According to LDA, HfO2 + 6.25 at.% La + 6.25 at.% V (cation basis), orthorhombic Pbca, antipolar (fully relaxed, single Hf28La2V2O64 SQS) (remark: not checked against measurements) has a smallest pseudocubic lattice constant of 4.973 Å, an intermediate pseudocubic lattice constant of 5.024 Å and a longest pseudocubic axis of 5.180 Å. According to PBEsol, t-HfO2 (P42/nmc) with 12.5% La on cation sites and compensating O vacancies on 3.12% of O sites, the dopants filling successive adjacent cation planes perpendicular to the a axis of the polar phase (Hf28La4O62 periodic cell, no epitaxial constraint, relaxed lattice) (remark: not checked against measurements; the tetragonal cell is distorted, and is tetragonal only on average) has a smallest pseudocubic lattice constant of 5.114 Å, an intermediate pseudocubic lattice constant of 5.157 Å and a longest pseudocubic axis of 5.169 Å. At the r2SCAN level, P21/c HfO2 with 3.12% of the cations replaced by Al and 3.12% by P (fully relaxed, single Hf30AlPO64 SQS) (remark: not checked against measurements) shows a smallest pseudocubic lattice constant of 5.117 Å, an intermediate pseudocubic lattice constant of 5.124 Å and a longest pseudocubic axis of 5.328 Å.